At the DFT (r2SCAN) level, Be7B40C in P1 shows a volume of 7.3 Å3/atom.